crystal	space group	functional	remark	heat of formation [eV atom⁻¹]
In₃GaTeSe₂S	Pm	DFT (PBEsol)	doubtful: it relaxed to a cell whose proportions differ from the given one's by over 8%	-0.41
Au₂CdGeS₃Te	Cm	HSE06 hybrid DFT	doubtful: it includes the strain energy of another functional's geometry	-0.22
La₂CSe	P6₃/mmc	r2SCAN meta-GGA	-	-1.23
Hg₃SSe₂	Cmc2₁	DFT (PBEsol)	-	-0.20
Hg₆S₃Se₂Te	P3m1	r2SCAN meta-GGA	-	-0.21
BaS₃	Aea2	HSE06 hybrid DFT	-	-1.18
LaScPt₂	Amm2	BEEF-vdW	-	-1.10
WVN	P2/m	mBEEF	doubtful: it includes the strain energy of another functional's geometry	-0.45
K₃LaBr₆	C2/m	DFT (PBEsol)	-	-1.96
Cd4SSe3	Pmn21	HSE06 hybrid DFT	-	-0.77
ScTaAu₈	P4/m	WC	-	-0.34
Ga₄As₂BiP	I4̄	HSE06 hybrid DFT	-	-0.32
Cu₄Zn₂Si₂Se₇S	Pm	r2SCAN meta-GGA	-	-0.51
GaAl₅N₄P₂	P3m1	WC	doubtful: it includes the strain energy of another functional's geometry	-0.85
BaEu₄La	P4/mmm	HSE06 hybrid DFT	-	0.05
YScCS	P6₃mc	DFT (PBEsol)	-	-1.35
LiB	P63/mmc	HSE06 hybrid DFT	-	-0.15
ZrTi₂AlB	P4/mmm	r2SCAN+SOC	-	-0.43
Ta₃Ti₅	P4/mmm	DFT (PBEsol)	doubtful: it relaxed to a cell whose proportions differ from the given one's by over 8%	0.10
ordered K₀.₅Rb₀.₅O	Imm2	HSE06 hybrid DFT	-	-1.03
CaScTeSe	R3m	TPSS	doubtful: it includes the strain energy of another functional's geometry	-1.66
WAl	P1̄	HSE06 hybrid DFT	doubtful: it includes the strain energy of another functional's geometry	0.02
Ga2ZnGeN4	I-4	r2SCAN meta-GGA	-	-0.48
SrZrO₂Te	P4mm	DFT (PBEsol)	-	-2.62
Ca3SrTaNbO9	P3m1	r2SCAN+D3(BJ)	-	-3.11
Ti₃C	Cmcm	r2SCAN meta-GGA	-	-0.43
TlAlPAs	R3m	HSE06 hybrid DFT	-	-0.23
AlGa	Cm	PET-OMAD-S (machine-learned potential)	-	0.14
BeZn₂Te₃	Imm2	r2SCAN meta-GGA	-	-0.52
Ba₃Y₄O₉	R3	AM05	doubtful: it includes the strain energy of another functional's geometry	-3.14
NaScTi2O6	R3	DFT (PBEsol)	-	-3.07
BePbSb₂	I4̄2d	PET-OMAD-S (machine-learned potential)	-	0.14